First-principles data

When GeSiC (P3m1) (at 6 GPa) is calculated with r2SCAN+rVV10, the DOS within ~0.2 eV of E_F is 0.175 states/eV per atom.

When Rb2LuGaBr5Cl (P1) is calculated with hybrid DFT (HSE06) (remark: doubtful: the cell and its end members may not have kept one structure), the mixing energy relative to Rb2LuGaBr6 and Rb2LuGaCl6 in the R-3 structure is -2.102 meV per atom.

We ran optB88-vdW on Sr4GeS5 (I4) and found that its calculated energy gap is 2.7 eV.

When pyrite-type cadmium peroxide (-1.2% biaxial strain in the (110) plane) is calculated with DFT (r2SCAN), the lowest ω_opt(Γ) (< 0 if imaginary) is 78.67 cm⁻¹, the ⟨ε_∞⟩ is 3.891 and the directionally averaged long-wavelength refractive index is 1.973.

We ran DFT-PBEsol on LaZnInGa2 (Imm2) (on the lattice of LaAuInGa2) and found that its electron-phonon mass enhancement parameter λ is 0.288 and its conduction-electron mean free path at 300 K is 9.760 nm.

We ran DFT-PBEsol on Rb3ReO4 (I-42m) (on the lattice of Cs3ReO4) and found that its lowest ω_opt(Γ) (< 0 if imaginary) is 41.27 cm⁻¹, its ⟨ε_∞⟩ is 3.090 and its directionally averaged long-wavelength refractive index is 1.758.

When Ba2MgCdZn2Se6 (C2/m) is calculated with DFT (r2SCAN), the lowest ω_opt(Γ) (< 0 if imaginary) is 40.05 cm⁻¹, the ⟨ε_∞⟩ is 6.025 and the directionally averaged long-wavelength refractive index is 2.455.

We ran HSE12s on Sr2Ni2OSe2F2 (I4/mmm) (at 12 GPa) and found that its calculated energy gap is 0.0 eV.

When Ta2NbN3 (Ima2) is calculated with OFR2, the DOS within ~0.4 eV of E_F is 0.124 states/eV per atom.

When InVSe2 (P-6m2) is calculated with SOGGA, the average volume per atom is 20 Å³ per atom.

In experiments on CdS (hexagonal (greenockite)), the band gap is 2.42 eV (direct). We ran hybrid DFT (HSE06) on CdS (R3m) and found that its calculated energy gap is 2.2 eV.

We ran DFT (r2SCAN) on Ga2GeTe (I-42d) (+1% biaxial strain in the (001) plane) and found that its cell parameter a is 6.021 Å, its unit-cell edge length c is 11.84 Å, its density is 5.257 g/cm³, its mean nearest-neighbour (NN) spacing is 2.524 Å, its d_min(Ga–first shell) is 2.446 Å and its d_max from Ga to its first coordination shell is 2.757 Å.